bare Mo(110), surface Mo atom (bonded to 10 Mo, and to 2 Cl of the adsorbate; 0.1 Å above the adsorbate-free surface's top heavy atom) beside reacted InCl3 (split into In (on Mo) and 3 × Cl (on Mo)), coverage 0.89 per nm² by r2SCAN on r2SCAN+rVV10 geometries (remark: other products may be lower) => net Bader charge of the molybdenum atom in the ground state 0.24 e, Bader charge on core-ionised Mo, counting the hole's positive charge -0.17 e